Calculated properties

The point defect Ti_C in Si2CN4 (silicon carbodiimide nitride) in Aea2 was studied in DD-RSH-CAM, where its nearest-neighbour Ti–N distance, charge state +2 equals 1.71 Å, its displacement of Ti from the lattice site in charge state +2 equals 1.89 Å, its nearest-neighbour Ti–N distance, charge state +1 equals 1.66 Å, its displacement of Ti from the lattice site in charge state +1 equals 1.72 Å, its nearest-neighbour Ti–N distance, charge state 0 equals 1.70 Å and its displacement of Ti from the lattice site in charge state 0 equals 1.10 Å.